LAK on r2SCAN geometries predicts that an O atom (bonded to 2 Ga and 1 Zn; 3.61 Å from the defect) at an O vacancy with one H 2.4 Å away (charge -1; as H on metal; the missing O was bonded to 1 Ga and 2 Zn; the metals nearest to the vacant site are Ga at 1.4 Å, Zn at 1.6 Å, Zn at 1.7 Å, Ga at 3.3 Å and Ga at 3.4 Å) in amorphous gallium-zinc oxide (1:1 Ga:Zn) (remark: such values missed their lab check; a learned potential made the glass; metals trap two of the electrons) has a quadrupole coupling C_Q of ¹⁷O of 5.02 MHz.
RPBE on r2SCAN geometries gives Co on Zr's site in ZrSi2 (space group Cmcm) (rich limits set by the pure elements or spontaneous vacancies, ignoring other compounds) (remark: not checked against measurements) a solution energy (Zr-rich, Co from bulk Co) of 2.54 eV and a solution energy (Si-rich, Co from bulk Co) of 0.87 eV.
rev-vdW-DF2 predicts that adsorbed CoH(PF3)3 on CoSi(100) (mixed Co/Si termination, 15.4 Si/nm² preadsorbed) (lateral cell area: 1.56 nm²) (remark: this method missed its lab check on clean surfaces; the layer is metastable; the clean surface was searched harder than the layer) has a change in adsorption energy from the clean surface (positive if weaker) of 0.48 eV.
r2SCAN+rVV10//rev-vdW-DF2 gives HfF2 adsorbed on Hf/N-terminated HfN(100) (remark: the same calculation in rev-vdW-DF2 missed its lab check) a formation energy (against Hf(s), HF(g) and H2(g)) of -4.59 eV.
HSE06 hybrid DFT predicts that Zn_Ga-Mg_Ga in beta-Ga2O3 (space group C2/m) (charge-state-specific ground-state geometry) (remark: the spin is unsure; not checked against measurements) has a relaxation volume (charge 0) of 8.4 Å³.
LAK on r2SCAN geometries predicts that an O atom (bonded to 3 Ga; 3.62 Å from the defect) at interstitial H (charge -1; as H on metal; nearest metals Ga at 1.6 Å, Ga at 2.3 Å, Ga at 2.4 Å, Ga at 2.9 Å and In at 3.2 Å) in amorphous indium-gallium oxide (1:5 In:Ga) (remark: such values missed their lab check; a learned potential made the glass; usually not the lowest form at this charge) has a quadrupole coupling C_Q of ¹⁷O of 4.61 MHz.
r2SCAN ΔSCF on r2SCAN+rVV10 geometries gives a Hf atom (in C7H14HfN3; bonded to 3 N and 5 C, and to O of the surface) of the adsorbed product of the step O-Hf(C5H5)(NMe2)2* + N2H4 → O-Hf(C5H5)(NMe2)(NHNH2)* + HNMe2 (earlier: HfCp(NMe2)3 binds at O-H and loses NMe2 as HNMe2) on hydroxylated α-cristobalite SiO2(101) (single silanols, 4.9 OH/nm²) (adsorbed at an areal density of 0.61/nm²) (remark: its lab check passed, but had no case like this; its calibration, in a metal, may not carry over; the product may have lower forms; less sure for a transition metal in a compound) a core-level Hf 4f7/2 binding energy (from the vacuum level of the adsorbate-free surface, calibrated to one measured line) of 21.67 eV.
r2SCAN meta-GGA predicts that a Zn atom (bonded to 4 O; 3.05 Å from the defect) at interstitial H (charge -1; as H on metal; nearest metals Zn at 1.7 Å, Zn at 1.7 Å, Zn at 3.1 Å, Zn at 3.1 Å and Zn at 3.3 Å) in amorphous In-Ga-Zn oxide (In:Ga:Zn = 1:3:6) (remark: not checked against measurements; a learned potential made the glass; usually not the lowest form at this charge; without the cell's charged background, about 0.2 eV higher per unit of positive charge; with the core hole its sign may differ) has an initial-state Zn 1s binding-energy shift (relative to its element's mean in the defect-free film) of -0.26 eV and an initial-state Zn 1s binding-energy shift (relative to the same atom without the defect) of 0.17 eV.
harmonic transition-state theory on RPBE//rev-vdW-DF2 predicts that the reaction HCl* → Cl* + H* on Al/Rh-terminated RhAl(110) precovered with 8.9 O per nm² (1.01 nm² cell) (remark: the saddle has no imaginary mode on a rigid slab; the surface itself rearranges; may include a further rebuilding of the surface; any barrier to entering the layer is left out) has a log10 of the reaction probability per collision from the gas (300 °C, if the layer doesn't block it) of -4.1.
r2SCAN meta-GGA predicts that H_i in a-InGaZnO4 (quench rate 3 K/ps) (EF = E_CBM, μ = ½E(H2)) (remark: a learned potential made the glass; the activation energy is too high, to judge by measurements) has a standard deviation over samples of the lowest formation energy plus long-range migration barrier (charge +1) of 0.07 eV.
harmonic transition-state theory on r2SCAN+rVV10//rev-vdW-DF2 gives the reaction Ta(N(CH3)2)5(NH2)* → Ta(HN(CH3)2)(N(CH3)2)4(NH)* on N-terminated ε-TaN(10-11) (remark: the same calculation in rev-vdW-DF2 missed its lab check on barriers; only an estimate, as no saddle converged; further bonds break past the saddle) a log10 of the forward rate constant in s⁻¹ (200 °C) of -2.9, a log10 of the forward rate constant in s⁻¹ (300 °C) of -0.2, a log10 of the forward rate constant in s⁻¹ (400 °C) of 1.6 and a log10 of the backward rate constant in s⁻¹ (300 °C) of -1.2.
transition-state theory on rev-vdW-DF2//r2SCAN+rVV10 predicts that the reaction H2(g) + CH3* → H* + CH4(g) (exchange with a surface group; the molecule's H atom bonds to the surface group's C atom, and the rest of the molecule stays on the surface) at a surface Ga atom at the trench's edge on otherwise clean GaAs(001)-β2(2×4) surface (next to an H-covered As atom, in-plane cell area 2.55 nm²) (remark: not checked against measurements) has a log10 of the rate of crossing the barrier in s⁻¹ (from the gas at 1 Torr, per free site, 400 °C) of -7.3, a log10 of the rate of crossing the barrier in s⁻¹ (from the gas at 1 Torr, per free site, 550 °C) of -5.4 and a log10 of the rate of crossing the barrier in s⁻¹ (from the gas at 1 Torr, per free site, 700 °C) of -4.1.
PBE0-D3(BJ)//ωB97X-D3(BJ) predicts that the gas-phase product complex Hf(N(CH3)2)3I·HN(CH3)2 from the protonolysis Hf(N(CH3)2)4 + HI (singlet spin state) (remark: not checked against measurements) has an enthalpy at 298 K relative to the separated reactants of -175.6 kJ/mol.
r2SCAN+rVV10 predicts that a single F atom on suspended graphene containing a 21.8° pentagon-heptagon tilt grain boundary (remark: bonds of the sheet break open; the atom probably desorbs more easily than it passes) has a zero-point correction to the barrier to pass through the sheet from where it lands of 0.03 eV.
r2SCAN on HSE06 geometries predicts that F_O-Al_Si in zircon-type HfSiO4 (charge +1, spin 1/2, about C1 symmetry, nucleus: F with 1 Al at 1.73 Å and 2 Hf at 2.19 to 2.48 Å, part of the defect, 2.78 Å from the atom with the most spin) has a net spin on the atom (in its Voronoi cell) of 0.002 electrons.
binary-encounter-Bethe (BEB) theory on G0W0 levels//ωB97X-D3(BJ) gives gaseous Mo(CO)5(SMe2) (name: pentacarbonyl(dimethyl sulfide)molybdenum) (remark: not checked against measurements) a total electron-impact ionization cross section at 50 eV of 29.3 Å², a total electron-impact ionization cross section at 70 eV of 31.5 Å², a total electron-impact ionization cross section at 100 eV of 31.1 Å², a total electron-impact ionization cross section at 200 eV of 25.4 Å², a total electron-impact ionization cross section at 500 eV of 15.3 Å² and a total electron-impact ionization cross section at 1000 eV of 9.37 Å².
r2SCAN+rVV10 gives a shorted capacitor of polar (Pca21) HfO2 (001) between O-ended RuO2(100) electrodes (8 cation planes thick, rutile RuO2 strained to fit the film, abrupt single-domain model, polarization counted from cubic fluorite, polarized from bottom to top, with one O moved from the film's outermost layer into the electrode at the bottom interface, one per 79 Å², neutral cell, planes counted from the interface that the polarization points away from) (remark: not checked against measurements; an electrode reconstructed) a density of states at the Fermi level in cation plane 7 of 0.0027 per eV per cation and a density of states at the Fermi level in cation plane 8 of 0.060 per eV per cation.
B2GP-PLYP-D3(BJ)//ωB97X-D3(BJ) gives the gas-phase dissociation MgPh2 → MgPh + Ph (remark: not checked against measurements) a bond dissociation energy at 0 K of 3.10 eV.
PBEsol ΔSCF on r2SCAN+rVV10 geometries gives an F atom (in C5HF6O2; bonded to C; one of 6 alike) of reacted hexafluoroacetylacetone (enol) (split into C5HF6O2 (on Hf) and H (on O)) on monoclinic HfO2(001) hydroxylated to 7.6 bridged OH groups/nm² (adsorbed at an areal density of 0.95/nm²) (remark: not checked against measurements; other products may be lower) a core-level F 1s binding-energy shift (relative to F bonded to C in gaseous Hhfac, a mean over 6 such atoms) of -1.29 eV.
r2SCAN meta-GGA gives an In atom (bonded to 5 O; 3.88 Å from the defect) at interstitial H (charge +1; as a hydroxyl; nearest metals Zn at 2.3 Å, In at 2.6 Å, Ga at 2.8 Å, Zn at 2.9 Å and Ga at 2.9 Å) in amorphous indium gallium zinc oxide with an atomic ratio of In:Ga:Zn = 1:3:2 (remark: such values missed their lab check, which had only other elements; a learned potential made the glass; includes a lasting rearrangement of the glass; the sign means little, as η is near 1) a quadrupole coupling C_Q of ¹¹⁵In of -194 MHz and a field-gradient asymmetry η of 0.92.
harmonic transition-state theory on RPBE//rev-vdW-DF2 gives the reaction Ru(acac)3* → Ru(acac)2* + acac* on Ru(10-15) precovered with 1.2 acac per nm² (1.69 nm² cell, acac: acetylacetonate) (remark: the barrier may be far too high, as the path may not begin at the reactant's lowest pose; may be too fast, as any rise to the separated fragments isn't counted; the reactant is unbound in this method, so this means little) a log10 of the forward rate constant in s⁻¹ (200 °C) of 13.0, a log10 of the forward rate constant in s⁻¹ (300 °C) of 13.1 and a log10 of the forward rate constant in s⁻¹ (400 °C) of 13.1.
rev-vdW-DF2 predicts that the band of the Mo-Cl stretch of Cl bonded to Mo (one mode per cell) at the reacting site after the step MoO2Cl2 → MoO2Cl* + Cl* on pristine Ni(111) (A_cell = 0.8 nm²) (remark: such values missed their lab check in r2SCAN+rVV10; the product may have lower forms) has a harmonic wavenumber of 404 cm-1.
rev-vdW-DF2//r2SCAN+rVV10 gives the reaction N(g) → N(surface) on initially adsorbate-free CoSi2(111) with an outermost Si-Co-Si trilayer, bearing 12.8 adsorbed N atoms per nm² (A = 1.10 nm² per surface cell) (remark: not checked against measurements; a rebuilt layer, which a real surface needn't reach) a mean reaction energy (from zero up to this coverage) of -6.42 eV.
HSE06 hybrid DFT gives vacancy-mediated gallium diffusion on the scandium sublattice in cubic Sc2O3 (space group Ia-3) (path: the lowest for long-range travel, charge -3) (remark: a rival form or path lies close; not checked against measurements) a migration volume (positive if pressure raises the barrier) of -2.2 Å³, a slope of the migration barrier with tensile biaxial strain in the (001) plane (minimum over orientations) of -32 meV/%, a slope of the migration barrier with tensile biaxial strain in the (001) plane (maximum over orientations) of 141 meV/%, a slope of the migration barrier with tensile strain under uniaxial stress along [110] (minimum over orientations) of -48 meV/% and a slope of the migration barrier with tensile strain under uniaxial stress along [110] (maximum over orientations) of 100 meV/%.
optB86b-vdW on r2SCAN geometries gives Fe migration by the vacancy mechanism in NiSi2 (space group Fm-3m) (on Ni's site, paired with a vacancy of Ni, rich limits set by the pure elements or spontaneous vacancies, ignoring other compounds) (remark: the same calculation in r2SCAN missed its lab check; diffusion in real samples may be far faster) an activation energy of diffusion with equilibrium vacancies (Ni-rich) of 6.36 eV and an activation energy of diffusion with equilibrium vacancies (Si-rich) of 5.38 eV.
rev-vdW-DF2//r2SCAN+rVV10 predicts that the removal of one surface atom as SiF2(g) on F-adsorbed Si(111) (θ = 5.2 F/nm², clean starting surface: 2×2 with adatoms and rest atoms) (A = 1.53 nm² per surface cell) (remark: not checked against measurements; a rebuilt layer, which a real surface needn't reach; an upper bound) has a removal energy (at the easiest site found, with any ligands taken from the surface) of 2.43 eV.
r2SCAN meta-GGA gives an O atom (bonded to 2 Ga and 1 Zn; 3.05 Å from the defect) at an O vacancy holding one H (charge +1; as H on metal; the missing O was bonded to 1 Ga and 3 Zn; nearest metals Ga at 1.8 Å, Zn at 2.0 Å, Zn at 2.5 Å, Zn at 2.7 Å and Ga at 3.2 Å) in amorphous Ga-Zn oxide (Ga:Zn = 1:5) (remark: not checked against measurements; a learned potential made the glass; without the cell's charged background, about 0.2 eV higher per unit of positive charge; with the core hole its sign may differ) an initial-state O 1s binding-energy shift (relative to its element's mean in the defect-free film) of 0.28 eV and an initial-state O 1s binding-energy shift (relative to the same atom without the defect) of 0.15 eV.
r2SCAN + transition-state theory with a kT/h prefactor gives a Ge dangling bond (backed by two Si and one Ge) near the interface of SiO2 on relaxed Si0.5Ge0.5(001) (0.5 Å into the Si0.5Ge0.5 from interface 2, total charge 0, reaction: Ge• + H2O → Ge-OH + H) (remark: one path at one site in one model; the released atom ends up bonded, not free; not checked against measurements) a log10 of the zero-point-corrected forward rate per second (at 125 °C) of 0.6, a log10 of the zero-point-corrected forward rate per second (at 400 °C) of 5.8, a log10 of the zero-point-corrected reverse rate per second (at 125 °C) of 3.1 and a log10 of the zero-point-corrected reverse rate per second (at 400 °C) of 7.4.
DD-RSH-CAM gives the point defect P_O in orthorhombic ordered Mg0.5Zn0.5O (space group Pmc21) (ordered alloy, lattice site 2a, coordination shell Mg ×2, Zn ×2 at avg. 1.98 Å) (remark: an unsure finite-size correction; the host's gap may be too wide; this method missed its lab check) a transition level above valence band (+7/+5) of 1.64 eV and a transition level below conduction band (+7/+5) of 4.09 eV.
HSE06 on r2SCAN geometries predicts that an O atom (bonded to 2 Ga and 2 Zn; to 2 Ga and 1 Zn without the defect; 2.91 Å from the defect) at interstitial H (charge -1; as H on metal; nearest metals Ga at 1.7 Å, Zn at 1.7 Å, Ga at 3.0 Å, Ga at 3.1 Å and Ga at 3.2 Å) in amorphous gallium-zinc oxide (5:1 Ga:Zn) (remark: such values missed their lab check; a learned potential made the glass; usually not the lowest form at this charge; includes a lasting rearrangement of the glass) has a quadrupole coupling C_Q of ¹⁷O of -3.98 MHz.
transition-state theory on rev-vdW-DF2//r2SCAN+rVV10 gives the reaction O-H* + Sb(NMe2)3 → O-Sb(NMe2)2* + HNMe2 (first ligand exchange) on hydroxyl-covered α-Al2O3(0001) surface bearing 15.3 bridging OH groups nm⁻² (lateral cell area of 1.37 nm²) (remark: r2SCAN+rVV10 missed its lab check on barriers) a log10 of the rate constant of crossing the barrier in s⁻¹ (from the adsorbed state, 100 °C) of 3.5, a log10 of the rate constant of crossing the barrier in s⁻¹ (from the adsorbed state, 200 °C) of 5.2, a log10 of the rate constant of crossing the barrier in s⁻¹ (from the adsorbed state, 300 °C) of 6.3 and a log10 of the rate constant of crossing the barrier in s⁻¹ (from the adsorbed state, 400 °C) of 7.0.
HSE06 on r2SCAN+rVV10 geometries predicts that antipolar orthorhombic (Pbca) ZrO2 with Y on 9.38% of the cation sites and V on 9.38% of the cation sites (stress-free, one quasi-random Zr26Y3V3O64 cell) (remark: not checked against measurements) has a calculated band gap (counting any defect levels) of 3.10 eV.